DFT results

Within PBE0-D3(BJ), the gas-phase reaction Pt(nacnac)2 → Pt(nacnac) + nacnac (nacnac: N,N'-dimethyl-2,4-pentanediiminato) is found to have an interatomic distance from platinum to the nitrogen atom of the leaving ligand in the reactant of 2.035 Å, a total bond order to the leaving ligand (Wiberg-Mayer analysis) of 0.95, a Bader charge of the leaving ligand in the reactant of -0.39 e and an electronic dissociation energy to unrelaxed fragments of 506 kJ/mol.